## Nb<sub>6</sub>Si<sub>2</sub>CN<sub>3</sub> [No. 38]
optB88-vdW results
remark: doubtful: it includes the strain energy of another functional's geometry
Nb<sub>2</sub>CN–Nb<sub>2</sub>SiN mixing energy (Amm2 endmembers as reference): 153.3 meV per atom